DFT results

| formula | system | functional | remark | result |
|---|---|---|---|---|
| O-deficient site (V_O) with added N close to the a-Al2O3/a-InGaZnO4 interface | 2.4 Å into the amorphous InGaZnO4 from interface 1 | HISS | one site in one model; a metastable level in HSE06; the same calculation in HSE06 missed its lab check | thermodynamic charge-state transition energy (0/-1) measured from the valence band top of amorphous InGaZnO4 2.33 eV |
| an extra Al atom in amorphous Zr61Ni39 | relaxed from the largest voids, mean over sites | r²SCAN | a learned potential made the glass | Al Bader charge at the local minimum 0.18 e; atomic volume of Al at its relaxed site from Bader analysis 15.1 Å³; magnetic moment on Al at its relaxed site 0.0 μ_B; separation of the aluminum atom from its closest neighbor in the relaxed state 2.47 Å |